{"formula": "RbInGeCl6", "sg": "P2_1, monoclinic", "xc": "r²SCAN", "theoretical density [g/cm³]": 2.74, "decomposition energy (negative if stable) [meV atom⁻¹]": 37, "energy of cohesion [eV atom⁻¹]": 3.07}
{"formula": "BiCuNi2O6", "sg": "P1, triclinic", "xc": "r2SCAN+U+rVV10", "theoretical density [g/cm³]": 7.71, "decomposition energy (negative if stable) [meV atom⁻¹]": 81, "electronic density of states at the Fermi level N(EF) [per eV per atom]": 0.03}